1. reaction AlH(CH3)2* → AlH(CH3)* + CH3* on Al-terminated γ-TiAl(110) precovered with 7.3 I per nm², 1.37 nm² cell: r2SCAN+rVV10//rev-vdW-DF2 (remark: the same calculation in rev-vdW-DF2 missed its lab check on clean surfaces' barriers; the surface itself rearranges; an adsorbed state may be short-lived; the layer rearranges into a lower form than its reference; the layer has a lower arrangement that the search missed; the barrier may be too high, as the path starts above the reactants' lowest state; counts from the reactant's rearranged layer; the top may be too high, as its layer is in a higher form than the reactant's; the search may have missed a lower arrangement of the layer; may include a further rebuilding of the surface; no saddle was found on the path; the slab's lower magnetic state isn't used) proposed-path E_max relative to infinitely separated product adsorbates 0.91 eV
2. amorphous indium-zinc oxide (1:5 In:Zn), O atom (bonded to 2 In and 2 Zn at 1.97 to 2.31 Å), defect-free, quenched sample 3: r2SCAN with semicore states (remark: such values missed their lab check; a learned potential made the glass) ¹⁷O quadrupolar coupling constant C_Q 3.03 MHz
3. amorphous In-Zn oxide (In:Zn = 1:2), Zn atom (bonded to 4 O; 3.29 Å from the defect) at interstitial H (charge +1; as a hydroxyl; nearest metals Zn at 2.4 Å, Zn at 2.5 Å, In at 2.7 Å, In at 2.7 Å and Zn at 3.0 Å): r2SCAN (remark: such values missed their lab check; a learned potential made the glass; the sign means little, as η is near 1) C_Q (e²qQ/h) of ⁶⁷Zn -10.0 MHz, asymmetry parameter of the nuclear quadrupole interaction 0.92
4. gaseous AuBr2, name: gold dibromide: G0W0@ωB97X-D3(BJ)//ωB97X-D3(BJ) (remark: not checked against measurements) E_B of occupied level 7 (numbered from the HOMO, degenerate levels grouped) 11.7 eV, E_B of occupied level 8 (numbered from the HOMO, degenerate levels grouped) 11.9 eV, E_B of occupied level 9 (numbered from the HOMO, degenerate levels grouped) 12.4 eV, E_B of occupied level 10 (numbered from the HOMO, degenerate levels grouped) 12.6 eV, E_B of occupied level 11 (numbered from the HOMO, degenerate levels grouped) 12.7 eV, E_B of occupied level 12 (numbered from the HOMO, degenerate levels grouped) 13.7 eV
5. otherwise H-covered Si(110), reaction GeCl3* + H* → GeCl2* + HCl(g) (elimination from an adsorbed fragment; the group's Cl leaves with the other site's H, and its Ge atom bonds to that site) at two bonded surface atoms (Ge-GeCl3 and Ge-H), 1.25 nm² cell: transition-state theory on HSE06-D3(BJ)//r2SCAN+rVV10 with a ωB97M-V cluster correction (remark: not checked against measurements; the saddle may be that of another motion) common logarithm of the barrier-crossing rate coefficient in s⁻¹ at 400 °C -1.8, common logarithm of the barrier-crossing rate coefficient in s⁻¹ at 600 °C 2.0, common logarithm of the barrier-crossing rate coefficient in s⁻¹ at 800 °C 4.4, common logarithm of the barrier-crossing rate coefficient in s⁻¹ at 1000 °C 6.0
6. reaction H2* → 2 H* on Al-precovered (17.2 nm⁻²), Al-terminated Al3Ta(110), 1.4 nm² cell: rev-vdW-DF2 (remark: not checked against measurements; a stray imaginary mode, so a lower structure may lie near) reaction energy relative to isolated adsorbed species, without coadsorbate interactions 0.07 eV
7. zincblende gallium monoarsenide (space group F-43m, #216), V_As–Be_Ga pair, net spin 1 μB at charge +1 and 0 μB at charge 0, in a metastable form at charge +1 and 0: DD-r2SCAN (remark: one charge is never the lowest (negative U); one vibration describes it poorly; such barriers missed their lab check, and real ones can be far lower) E_b,p (classical, CC diagram, q = 0 before capture) 0.16 eV
8. amorphous indium-gallium oxide (1:5 In:Ga), O atom (bonded to 3 Ga at 1.84 to 1.89 Å) (the 2nd highest in coupling of 3 such), defect-free, quenched sample 6: LAK on r2SCAN geometries (remark: such values missed their lab check; a learned potential made the glass) ¹⁷O quadrupolar coupling constant C_Q 4.93 MHz
9. hydroxylated monoclinic HfO2(-111), with 2.3 terminal OH and 2.3 bridging OH per nm², after adding 3.1 HF per nm², one impact of a neutral 25 eV Ar atom, incident along the normal, aimed at a point 0.1 Å from the highest Hf atom, on a line that passes 0.69 Å from F 0.3 Å above the top and 0.10 Å from Hf 1.6 Å below the top, slab at 0 K: PBEsol on r2SCAN geometries (remark: not checked against measurements; one trajectory, not a mean) ΔE from the pre-impact slab and free projectile to the relaxed slab and everything that left it, at rest 3.29 eV
10. SiH2SiH2* dissociation to 2 SiH2* on the Si/Ti termination of Ti5Si3(0001): rev-vdW-DF2 (remark: this method missed its lab check; the program warned about an electronic state) activation energy (E_a) relative to the adsorbed reactant state 0.77 eV
11. α-cristobalite SiO2(101) with 4.9 NH2 per nm², etch step (*O)3Si(NH2) + HF(g) + H2O(g) → (*O)2SiF(NH2) + *OH + H2O(g) (HF breaking the Si-O back bond, with H2O as the proton's relay), 1.63 nm² cell: HSE06-D3(BJ)//r2SCAN+rVV10 with a CCSD(T) cluster correction (remark: r2SCAN+rVV10 missed its lab check on barriers; a better way to the gas may need less; a lower path may exist; the surface is metastable, as it has a lower form) ΔE_overall (maximum of later-state minus earlier-state energy, incl. desorption) 1.69 eV
12. GaN (space group P63mc) doped with 2.7×10²¹ cm⁻³ Ca (6.25% of the Ga sublattice), periodic array of neutral dopants, at the undoped r2SCAN lattice, no spin-orbit coupling: LAK on r2SCAN geometries (remark: not checked against measurements) band velocity relative to the undoped band's, corrected for the dopant array's band folding, valence band, at the level one hole per dopant would reach 0.86, spectral weight kept by the valence band after unfolding, at the nominal E_F for one hole per dopant 59 %, percentage of valence-band character on Ca at the hole Fermi level for one hole per dopant 1.2 %, percentage of valence-band character on the replaced atom in the pristine host at the Fermi energy set by one hole per dopant 1.5 %
13. monoclinic gallium sesquioxide, Mg_Ga–Al_Ga pair, charge 0, spin 1/2, on the Ga site with 6 O at a mean 2.00 Å and the Ga site with 6 O at a mean 2.00 Å, about C1 symmetry, nucleus: O with 2 Ga at 1.86 Å and 1 Al at 1.88 Å, 2.65 Å from the atom with the most spin: r2SCAN on HSE06 geometries ¹⁷O quadrupole coupling constant 5.28 MHz, spin density integrated over the atom's Voronoi cell 0.070 electrons
14. a shorted capacitor of wurtzite Al0.67Sc0.33N (0001) between Mo(110) electrodes, 8 cation planes thick, ordered alloy with zigzag chains of the rarer cation, bcc Mo strained to fit the film, abrupt single-domain model, with Ta in place of the metal of the electrode's first plane at its top interface, at the bottom electrode: LDA on r2SCAN+rVV10 geometries (remark: the same calculation in r2SCAN+rVV10 missed its lab check; includes any change in the interface's bonding) n-type SBH difference between polarization states (away from minus toward the electrode) -0.37 eV
15. bare TiO2(110) in the rutile structure, ordered monolayer of the thiol C11H22S (R-SH → RS* + H*, R = undec-10-enyl, H* on a surface anion), 5.23 molecules per nm², 2 per cell: optB88-vdW on rev-vdW-DF2 geometries (remark: not checked against measurements; sensitive to the slab's thickness; not every molecule is bonded to the surface; protons moved, so the layer isn't quite the equation's product) energy change per molecule on reaction of the gas with the uncoated surface (negative if energy is released) -1.85 eV
16. ruthenia (space group P42/mnm, #136), C trapped at a vacancy of Ru, C next to 3 O, including the vacancy's formation, C taken from CH4 with release of H2, removed Ru referred to the pure element: r2SCAN (remark: not checked against measurements; run without spin, though r2SCAN would give the crystal moments) energy of solution ΔE_sol (ZPE not included) 3.49 eV, E_sol (with ZPE) 3.01 eV
17. interstitial O in non-crystalline In2O3: DD-PBE0 (remark: a learned potential made the glass; not checked against measurements; it may sooner change its charge at most sites; a lower hop is often missed) standard deviation over sites of the lowest single-hop barrier (charge -2, the spare oxide ion moves on) 0.44 eV, standard deviation over sites of the lowest single-hop barrier (charge 0, the O-O bond passes to another pair of O) 0.18 eV
18. ordered Hf0.5Zr0.5O2 (space group Pc, #7), V_O–Ta_Hf pair, polar orthorhombic phase, Hf and Zr in alternate (001) planes, charge -3, on the O site with 2 Zr at 2.04 to 2.16 Å and 1 Hf at 2.13 Å, atom: O with 1 Ta at 2.07 Å, 1 Zr at 2.08 Å and 1 Hf at 2.11 Å, 2.1 Å from the defect: r2SCAN ground-state q_Bader(O) -1.31 e, Δq_Bader(O) relative to the pristine bulk 0.01 e
19. amorphous phase of In-Ga-Zn-O with 2:1:3 cation stoichiometry, O atom (bonded to 2 Ga and 2 Zn; 2.73 Å from the defect) at interstitial H (charge +1; as a hydroxyl; nearest metals Ga at 2.2 Å, Zn at 2.4 Å, Zn at 2.6 Å, Ga at 2.9 Å and In at 2.9 Å): HSE06 on r2SCAN geometries (remark: such values missed their lab check; a learned potential made the glass) ¹⁷O quadrupolar coupling constant C_Q -3.00 MHz
20. crystalline silicon (Fd-3m) doped to 1.5×10²¹ cm⁻³ with substitutional cadmium (3.12 atomic percent), periodic array of neutral dopants, at the undoped r2SCAN lattice, no spin-orbit coupling: HSE06 on r2SCAN geometries (remark: not checked against measurements) computed host E_g without dopants 1.142 eV
21. amorphous Al2O3 surface with F at an areal density of 7.2 atoms/nm², C atom (bonded to H and 2 C) of intact adsorbed hexafluoroacetylacetone (enol), coverage 0.90 per nm²: r2SCAN on r2SCAN+rVV10 geometries (remark: one small patch, and a learned potential made the glass; the surface is metastable, as it has a lower form) Bader atomic charge q(C) in the electronic ground state 0.24 e
22. polar orthorhombic (Pca21) ZrO2 with Al on 3.12% of the cation sites and Cl on 1.56% of the anion sites, stress-free, one quasi-random Zr31AlO63Cl cell, uniform polarization reversal with oxygen crossing the cation planes, through Pbcm: PBEsol (remark: not checked against measurements) ΔE_sw (switching barrier) 129.2 meV per formula unit, energy difference between the reversed and initial states at fixed dopant positions 0.2 meV per formula unit, ½ΔP on switching, c-axis component 69.2 μC/cm²
23. niobium(III) nitride (space group P-6m2, #187), vacancy-mediated Ti diffusion, on Nb's site, paired with a vacancy of Nb, rich limits set by the pure elements or spontaneous vacancies, ignoring other compounds: r2SCAN (remark: this method missed its lab check; diffusion in real samples may be far faster) diffusion activation energy at the equilibrium vacancy concentration under Nb-rich conditions 6.44 eV, diffusion activation energy at the equilibrium vacancy concentration under N-rich conditions 3.78 eV
24. amorphous indium-zinc oxide (1:1 In:Zn), O atom (bonded to 1 In and 2 Zn; 1.98 Å from the defect) at interstitial H (charge -1; as a hydroxyl; nearest metals Zn at 2.4 Å, Zn at 2.5 Å, Zn at 2.8 Å, Zn at 2.8 Å and Zn at 2.8 Å): r2SCAN (remark: not checked against measurements; a learned potential made the glass; it may ionize in a larger cell; metals trap two of the electrons, and in HSE06 such forms are almost never as stable as charge +1; without the cell's charged background, about 0.2 eV higher per unit of positive charge; with the core hole its sign may differ) O 1s binding energy shift in the initial-state approximation, relative to the O mean in the pristine film 0.17 eV, initial-state chemical shift of the O 1s XPS binding energy from the same atom's defect-free value 0.17 eV
25. wurtzite aluminium nitride (space group P63mc, #186), N_i–N_i pair, charge +1, spin 1/2, about C1 symmetry, nucleus: Al with 5 N at 1.78 to 2.28 Å, 2.28 Å from the atom with the most spin: r2SCAN on HSE06 geometries (remark: the isotropic part lacks core polarization) isotropic component of the aluminum-27 hyperfine interaction 20.0 MHz, ²⁷Al dipolar hyperfine coupling b (A_∥ = a_iso + 2b) 1.90 MHz
26. gaseous Si(CF3), name: (trifluoromethyl)silicon: binary-encounter-Bethe (BEB) theory on G0W0 levels//ωB97X-D3(BJ) (remark: not checked against measurements) electron energy at the ionization cross section maximum 91 eV
27. bare Ge(100), with buckled dimers (p(2×2)), band of the symmetric C-H stretch of CH3 bonded to Si (3 modes per cell) at the reacting site after the step SiMe3(NMe2) → SiMe3* + NMe2*, 1.3 nm² cell: PBEsol (remark: the product may have lower forms) average length of the bonds undergoing the stretching vibration 1.104 Å
28. cubic perovskite strontium titanium trioxide, vanadium substituting for Sr, with the pure elements as reservoirs: rev-vdW-DF2 with HSE06 band edges (remark: not checked against measurements) energy of defect formation with the Fermi level at the gap centre 2.00 eV, q minimizing the formation energy E_f(q) at E_F = E_g/2 above the VBM 3 e
29. C diffusion along the Σ17 (410)[001] symmetric tilt grain boundary in fcc Cu: r2SCAN (remark: this method missed its lab check) segregation energy referenced to the solute's lowest-energy site in bulk Cu (negative values favor segregation) -1.00 eV
30. slab of hexagonal wurtzite Zn0.67Mg0.33O(0001) in contact on both sides with the (0001) surface of short-circuited rhenium electrodes, 8 cation planes thick, ordered alloy with zigzag chains of the rarer cation, hcp Re strained to fit the film, single domain: PBEsol with a finer k-mesh on r2SCAN+rVV10 geometries (remark: the same calculation in r2SCAN+rVV10 missed its lab check; an interface reacted; a band edge is near the Fermi level in r2SCAN+rVV10, so carriers may spill into the film; includes any change in the interface's bonding) n-type SBH difference between polarization states (away from minus toward the electrode) -0.78 eV
31. 4H-SiC (space group P6₃mc) with 1.56% of the Si atoms replaced by V (7.6×10²⁰ cm⁻³), periodic array of neutral dopants, site beside 4 C (quasi-cubic), at the undoped r2SCAN lattice, site symmetry m, no spin-orbit coupling: r2SCAN (remark: not checked against measurements; another form is close in energy, and other methods may prefer it) vanadium character of the conduction band edge 16 %, spin splitting at the bottom of the conduction band (E_minority − E_majority) -0.015 eV
32. indium monophosphide (space group F-43m, #216), ordered alloy with Si on 1 of 8 In sites, neutral In7SiP8 cell of symmetry F-43m, in shear on (111) along [11-2], other stresses relaxed: PBEsol true shear stress at a shear strain of 21% 2.41 GPa, true shear stress at a shear strain of 24.5% 2.67 GPa, true shear stress at a shear strain of 28% 2.84 GPa, true shear stress at a shear strain of 31.5% 2.90 GPa, true shear stress at a shear strain of 35% 2.85 GPa